Calculations on Ti₃Mo₃PtAl (R3) with hybrid DFT (HSE06) yield an electronic density of states near the Fermi level (within about 0.2 eV) of 0.583 states/eV per atom.

With PET-OMat-S (machine-learned potential), we obtain for ordered Sc₀.₂₅Ga₀.₂₅Al₀.₅N (Cmmm) an enthalpy of formation of -1.0 eV per atom.

With PBEsol+SOC, we obtain for NaCuAsO₄ (I4̄) a magnetic moment per atom of 0.1 μ_B/atom.

Calculations on silica (C2/m) with r2SCAN0 yield a theoretical band gap of 9.8 eV. When SiO2 (quartz, P3121) is measured, the band gap is 9.0 eV (approximate).

Calculations on KIF₂ (P6₃/mmc) with DFT (PBEsol) yield a volume per atom of 26 Å³/atom.

With DFT (PBEsol), we obtain for MgSiO3 (C2/m) a static k value of 8. Measurements on MgSiO3 (enstatite, Pbca) find a static permittivity of 8 (typical rounded value, at MHz to GHz).

With DFT (r2SCAN), we obtain for TiMoPtAl₃ (Amm2) a lowest zone-center optical phonon frequency (negative if imaginary) of 122.3 cm⁻¹.

With DFT (PBEsol), we obtain for BaLa₂Co (R3m) an electronic density of states near the Fermi level (within about 0.2 eV) of 0.979 states/eV per atom and an average Fermi velocity of 2.912 10⁵ m/s.